[DFT (PBEsol)] (101)-oriented alpha-cristobalite SiO₂ with 4.9 Q3 Si-OH surface sites per nm², band of the rock of CH3 bonded to C (the higher in wavenumber of 2 such; one mode per cell) at the reacting site after the step O-H* + Hf(MeCp)2Me(OMe) → O-Hf(MeCp)Me(OMe)* + MeCpH, 1.6 nm² cell (remark: such values missed their lab check in r2SCAN+rVV10; the product may have lower forms): harmonic wavenumber = 999 cm-1